Simulation summary

ferrous chloride (R-3m, no. 166) (+1.5% biaxial strain in the (0001) plane, other dimensions held) was studied in LDA (VWN), where its calculated band gap equals 0.00 eV.
MgP2TiSe6 (C2, no. 5) was studied in PBE+D3(BJ) (remark: not the ground state), where its net magnetic moment equals 0.11 μB per atom.